DFT results

crystal  symmetry  system  method  net spin magnetic moment per cell [μ_B]  largest atomic spin magnetic moment [μ_B]
Cs2TiP2 (cesium titanium phosphide)  Ibam, orthorhombic  vanadium atom occupying a Ti lattice site, 1 in 6  r2SCAN  1  0.831